Computed values

diffusion of the pair of substitutional S and a vacancy on Al sites along the Σ3 (111)[1-10] symmetric tilt grain boundary in CsCl-type IrAl by r2SCAN meta-GGA (remark: not checked against measurements) -> segregation energy of the defect from the IrAl lattice interior (negative = trapped at the boundary) 0.04 eV